{"formula": "Ni8InSn2", "sg": "Immm", "case": "(001) surface, 5.5 Å film", "xc": "r²SCAN", "workfunction [eV]": 4.66}
{"formula": "Ta2Ti4C5 (110) surface", "sg": "C2/m", "case": "thickness t = 13.3 Å", "xc": "AM05", "workfunction [eV]": 2.41}
{"formula": "CaF2-type Al2Pt (311) surface", "case": "thickness t = 14.2 Å", "xc": "LDA", "workfunction [eV]": 4.58}
{"formula": "GaPdBa", "case": "(110) thin film, ca. 10 Å thick, in the ordered crystal's own setting, outermost Ba sites occupied by La", "xc": "HSE", "workfunction [eV]": 2.65}